{"compound": "amorphous In-Ga-Zn oxide (In:Ga:Zn = 3:2:1)", "system": "O atom (bonded to 2 In and 1 Ga; 2.75 Å from the defect) at an O vacancy with one H 2.0 Å away (charge -1; as H on metal; the missing O was bonded to 3 In and 1 Ga; the metals nearest to the vacant site are Ga at 1.8 Å, In at 1.8 Å, In at 2.2 Å, In at 2.4 Å and Ga at 3.8 Å)", "method": "HSE06 on r2SCAN geometries", "remark": "such values missed their lab check; a learned potential made the glass; it may ionize in a larger cell; metals trap two of the electrons, and in HSE06 such forms are almost never as stable as charge +1", "nuclear quadrupole coupling constant C_Q of ¹⁷O [MHz]": 5.25}